Computed values

We ran r²SCAN on Sr₂₉La₂O₃₂ [Cmmm] (element: He) and found that its average binding energy per He atom in the voids is -0.18 eV and its volumetric strain ΔV/V0 due to filling with He is 0.1 %.